SbB3N4 in Pm / rev-vdW-DF2 / density 4.577 g/cm³ / mean distance to the nearest neighbour 1.562 Å / lattice constant a 4.506 Å / lattice constant b 2.626 Å / lattice constant c 6.450 Å / β of the conventional cell 92.20 °
VSi2C2Sn in P3m1 / GGA-PBE (remark: doubtful) / spin polarisation near the Fermi level 64.01 %
TiWN2 in R-3m / GGA-PBEsol / formation energy -1.08 eV per atom
WMo3Se5Te3 in P3m1, at p = 8 GPa / DFT-LDA (remark: doubtful: the gap is so narrow that the bands may be crossed or inverted) / calculated band gap 0.10 eV